Calculated properties

rhombohedral Zr₃Fe₇Co₂ in R3̄m, rhombohedral; r2SCAN; formation enthalpy -0.1 eV per atom
orthorhombic Ca₃Ni₂Ge₇ in Cmmm, orthorhombic; r2SCAN; formation enthalpy -0.4 eV per atom
orthorhombic Hf₅ZrCo₆ in Immm, orthorhombic; r2SCAN; formation enthalpy -0.4 eV per atom
orthorhombic Li₂Nd₂Si₃ in Cmcm, orthorhombic; r2SCAN; formation enthalpy -0.7 eV per atom